Simulation summary

Q: What does r2SCAN give for V_As⁰ in rhombohedral ordered LiZnP₀.₅As₀.₅ [R3m] (+1.2% biaxial strain in the (0001) plane (cubic {111}), 24-atom supercell, referenced to the pure elements) (remark: doubtful: it includes the strain energy of another functional's geometry)?
A: The defect formation energy is 3.14 eV.

Task: estimate the rev-vdW-DF2 result for V_Pt⁰ in cubic PdPtSi [F-43m] (24-atom supercell, referenced to the pure elements) (remark: doubtful: it includes the strain energy of another functional's geometry).
Answer: defect formation energy 2.09 eV

Q: What does PET-OMat-S (machine-learned potential) give for Liᵢ⁰ in M'-TaYO₄ (24-atom supercell, referenced to the pure elements)?
A: The defect formation energy is 0.30 eV.

Q: What does PBE give for V_Pt⁰ in orthorhombic PdPtGe₂ [Pmn2₁] (32-atom supercell, referenced to the pure elements)?
A: The defect formation energy is 1.46 eV.

Q: What does PBEsol+D3(BJ) give for Mg_Si⁰ in tetragonal ordered Mg₂Si₀.₅Ge₀.₅ [P4/mmm] (24-atom supercell, referenced to the pure elements) (remark: doubtful: it includes the strain energy of another functional's geometry)?
A: The defect formation energy is 2.15 eV.

Q: What does PBEsol give for V_N⁰ (site 4 of 5) in orthorhombic Nb₅TaZr₂N₅ [Pmm2] (26-atom supercell, referenced to the pure elements)?
A: The defect formation energy is 3.06 eV.

Q: What does MACE-MPA-0+D3(BJ) (machine-learned potential) give for V_S⁰ in monoclinic BaS₂ [C2/c] (S-rich limit, 24-atom supercell)?
A: The defect formation energy is 0.96 eV.

Q: What does PBEsol+D3(BJ) give for V_As⁰ (site 2 of 3) in trigonal ordered AlAs₀.₅P₀.₅ [P3m1] (48-atom supercell, referenced to the pure elements) (remark: doubtful: it includes the strain energy of another functional's geometry)?
A: The defect formation energy is 3.73 eV.

Q: What does r2SCAN give for V_N⁰ in tetragonal Th₂N₂Se [I4/mmm] (25-atom supercell, referenced to the pure elements)?
A: The defect formation energy is 4.50 eV.

Q: What does PBEsol give for V_Al⁰ (next to 10 Al and 2 Mg) in orthorhombic Al₃Mg [Cmmm] (Al-rich limit, 32-atom supercell)?
A: The defect formation energy is 0.89 eV.

Q: What does LDA give for V_N⁰ (next to 3 Ge and 1 Sn) in rhombohedral ordered Ge₂Sn₀.₅Si₀.₅N₄ [R3m] (28-atom supercell, referenced to the pure elements) (remark: doubtful: it includes the strain energy of another functional's geometry)?
A: The defect formation energy is 2.21 eV.

Task: estimate the PBEsol result for Oᵢ⁰ in monoclinic Ta₃SbO₁₀ [Pm] (28-atom supercell, referenced to the pure elements).
Answer: defect formation energy 0.96 eV